LuCuP2 in No. 129; r2SCAN; lattice constant a 3.659 Å; c-axis length 9.562 Å; mass density 7.796 g/cm^3; mean nearest-neighbor separation 2.537 Å
TaCrIr6 in No. 123; HSE06; electronic DOS in a window of about ±0.2 eV centered on the Fermi energy 0.421 states/eV per atom; spin polarization near EF 38.27 %; maximum local spin moment 2.888 μB
PdAu2In in No. 156; r2SCAN; electronic DOS in a window of about ±0.2 eV centered on the Fermi energy 0.358 states/eV per atom; avg. Fermi velocity vF 7.665 10⁵ m/s
Fe2NiAl2B2 in No. 65; SevenNet-l3i5 (machine-learned potential); ΔEf -0.53 eV atom⁻¹
Zn8S5Se2Te in P3m1; PBEsol; threshold energy for strong absorption (10 per micrometer) 3.010 eV; optical reflectivity at a wavelength of 589 nm 24.43 %; refractive index at a wavelength of 589 nm 2.948; optical constant k at λ = 589 nm 0.138; refractive index at a wavelength of 193 nm 1.985; optical constant k at λ = 193 nm 2.253
FeCo2Rh in No. 139; PET-OMat-S (machine-learned potential); ΔEf 0.04 eV atom⁻¹
Ta4CrW3N4 in No. 107; r2SCAN; volume 12.1 Å^3/atom
K2HgSiSSe3 in Cm; r2SCAN; threshold energy for strong absorption (10 per micrometer) 2.264 eV; optical reflectivity at a wavelength of 589 nm 24.68 %; refractive index at a wavelength of 589 nm 2.962; optical constant k at λ = 589 nm 0.181; refractive index at a wavelength of 193 nm 2.233; optical constant k at λ = 193 nm 1.245
Pb2AlBiO6 in No. 225; HSE06; mass density 9.772 g/cm^3; mean nearest-neighbor separation 2.115 Å; lattice constant a 7.975 Å; average Pb-site bond length (12 nearest neighbors) 2.821 Å
Cu4LiAl in C2/m, +1% uniaxial strain along [001]; HISS (remark: doubtful: it relaxed to a cell whose proportions differ from the given one's by over 8%); electronic DOS in a window of about ±0.2 eV centered on the Fermi energy 0.224 states/eV per atom; energy relative to the unstrained structure 0.335 meV per atom; σ (uniaxial, tension positive) 0.695 GPa
Pb2CdSeTe2 in No. 139; PBEsol; volume 30.3 Å^3/atom
Na2Se5 in C2/m; evGW0@r2SCAN; calculated direct band gap 1.847 eV; median of the optical transition energies 3.714 eV
Hf3NbC2Si2 in No. 164, P-3m1-type order, 0% pairs of dissimilar atoms; r2SCAN; calculated E_gap 0.00 eV
PtNi7 in P-6m2, -2.4% biaxial strain in the (0001) plane; PBEsol; electronic DOS in a window of about ±0.2 eV centered on the Fermi energy 1.736 states/eV per atom; spin polarization near EF -76.08 %; maximum local spin moment 0.722 μB; energy relative to the unstrained structure 18.93 meV per atom; direction-averaged in-plane stress σip (positive for tension) -12.53 GPa
CaCoNiSi2 in I-4m2; LDA (remark: without LO-TO splitting); highest phonon wavenumber at q = 0 (without LO–TO splitting) 388 cm⁻¹
CaLaAuZn in No. 216; SCAN+rVV10; ΔEf -0.68 eV atom⁻¹
Nb4Mo2Si3Ge in No. 74; PBEsol; electronic DOS in a window of about ±0.4 eV centered on the Fermi energy 0.634 states/eV per atom; energy relative to the Amm2 ordering 2.020 meV per atom
Co6NiTa2V2 in No. 156, under biaxial strain of -4.5% in the (0001) plane, other dimensions fixed; HSEsol; calculated E_gap 0.00 eV
Zr5S4 in I4/m, -0.75% biaxial strain in the (001) plane; PBEsol; electronic DOS in a window of about ±0.2 eV centered on the Fermi energy 0.695 states/eV per atom; energy relative to the unstrained structure 1.104 meV per atom; direction-averaged in-plane stress σip (positive for tension) -1.244 GPa
Hg2GeSiAs4 in No. 42; PET-OMat-S (machine-learned potential); incompressibility 54 GPa
Sc2IrNi2Pt in C2/m; BEEF-vdW; electronic DOS in a window of about ±0.4 eV centered on the Fermi energy 0.884 states/eV per atom
In4Ga4Se7Te in No. 156; PBEsol0; calculated direct band gap 1.509 eV
Co2AgCu3Al2 in No. 160; r2SCAN; electronic DOS in a window of about ±0.2 eV centered on the Fermi energy 0.451 states/eV per atom; spin polarization near EF -37.54 %; maximum local spin moment 1.573 μB
MoGa2 in No. 180, ε_biax = +0.75% in the (0001) plane; PBEsol; calculated E_gap 0.00 eV